Computed values

crystal	space group	case	theory	remark	result
Pd5In6	#12	neutral vacancy on the palladium sublattice (site 2 of 3), 33-atom cell	r2SCAN+D3(BJ)-ATM	-	density of states within about 0.4 eV of the Fermi level 0.324 states/eV per atom
CrTi2ZrN4	#123	neutral antisite titanium on the zirconium sublattice, 32-atom cell	r2SCAN+rVV10	-	density of states within about 0.4 eV of the Fermi level 0.406 states/eV per atom; spin polarisation near the Fermi level 3.31 %; largest spin moment on one atom 2.669 μB
Sc2Pd2Sn	#127	-	hybrid DFT (HSE06)	-	density of states within about 0.4 eV of the Fermi level 0.441 states/eV per atom
4H(b)-tantalum diselenide	-	bromine replacing selenium (site 2 of 2), 1 in 32	HSE06+D3(BJ)	doubtful: the cells may differ in a second way, such as a distortion that only some of them made, so their differences needn't come from the stated change	density of states within about 0.4 eV of the Fermi level 0.368 states/eV per atom
Ti5Ge2Si	#69	neutral antisite germanium on the titanium sublattice (14-fold site), 32-atom cell	DFT (r2SCAN)	-	density of states within about 0.4 eV of the Fermi level 0.861 states/eV per atom
Sc4Pd2Al	#166	-	DFT (r2SCAN)	-	density of states within about 0.4 eV of the Fermi level 0.739 states/eV per atom
W2SiC	#25	-	hybrid DFT (HSE06)	-	density of states within about 0.4 eV of the Fermi level 0.343 states/eV per atom
Ca6Zn5Sn	Immm	-	DFT-LDA	-	density of states within about 0.4 eV of the Fermi level 0.589 states/eV per atom
TaW3SSe7	#8	tellurium replacing selenium (site 4 of 7), 14.3% Te	rMGGAC	-	density of states within about 0.4 eV of the Fermi level 0.265 states/eV per atom
YHfB4	#164	zirconium replacing hafnium, 1 in 9	optB86b-vdW	-	density of states within about 0.4 eV of the Fermi level 0.230 states/eV per atom
Ta5NbRh2	P-4m2	neutral Ta-on-Rh antisite, 32-atom cell	hybrid DFT (HSE06)	-	density of states within about 0.4 eV of the Fermi level 0.474 states/eV per atom
HfNb5C3N3	#156	zirconium replacing hafnium, 1 in 4	hybrid DFT (HSE06)	-	density of states within about 0.4 eV of the Fermi level 0.238 states/eV per atom
CrPd5P	#123	neutral vacancy on the chromium sublattice, 28-atom cell	DFT-LDA	-	density of states within about 0.4 eV of the Fermi level 0.663 states/eV per atom; spin polarisation near the Fermi level 59.44 %; net spin moment of the cell 9.075 μB; largest spin moment on one atom 3.118 μB
Ca4Ir	#221	-	hybrid DFT (HSE06)	-	density of states within about 0.4 eV of the Fermi level 0.509 states/eV per atom
Ti2GeN	#194	-	HSEsol	-	density of states within about 0.4 eV of the Fermi level 0.378 states/eV per atom
Nb4GaTe6Se2	Imm2	neutral Nb-on-Te antisite (site 2 of 3), 26-atom cell	optB88-vdW	-	density of states within about 0.4 eV of the Fermi level 0.576 states/eV per atom
Si2CGe	#8	gallium replacing silicon (site 4 of 6), 16.7% Ga	DFT-LDA	-	density of states within about 0.4 eV of the Fermi level 0.140 states/eV per atom
GeSi4C	#44	neutral antisite carbon on the silicon sublattice (next to 1 Ge and 3 Si), 30-atom cell	DFT (PBEsol)	-	density of states within about 0.4 eV of the Fermi level 0.047 states/eV per atom
TiMnGaC	P-6m2	neutral C vacancy, 32-atom cell	DFT (r2SCAN)	-	density of states within about 0.4 eV of the Fermi level 0.584 states/eV per atom; spin polarisation near the Fermi level -0.92 %; net spin moment of the cell 18.68 μB; largest spin moment on one atom 2.951 μB
HfTi3Si4	#26	neutral vacancy on the titanium sublattice (site 1 of 2), 32-atom cell	DFT (PBEsol)	-	density of states within about 0.4 eV of the Fermi level 0.461 states/eV per atom
Sc4SnN2S	#187	neutral antisite nitrogen on the sulfur sublattice, 32-atom cell	hybrid DFT (HSE06)	-	density of states within about 0.4 eV of the Fermi level 0.273 states/eV per atom
Y3RhAl3Sn2	P31m	neutral Al-on-Y antisite, 27-atom cell	optB88-vdW	-	density of states within about 0.4 eV of the Fermi level 0.381 states/eV per atom
Ge2BiGaTe5	#160	-	rVV10	-	density of states within about 0.4 eV of the Fermi level 0.404 states/eV per atom
indium(III) antimonide-IV	#63	calcium replacing indium (site 2 of 2), 16.7% Ca	DFT-LDA	-	density of states within about 0.4 eV of the Fermi level 0.377 states/eV per atom